Computed values

[HSE06 hybrid DFT] CaCuO₂ (Cmmm, #65): volume = 12 Å³ per atom
[DFT (PBEsol)] Sc₆FeRu₈Sn₃ (Cm, #8), intermediate pair: density of states within about 0.4 eV of the Fermi level = 0.783 states/eV per atom, spin polarisation near the Fermi level = -21.98 %, net spin moment of the cell = 3.848 μB, largest spin moment on one atom = 1.901 μB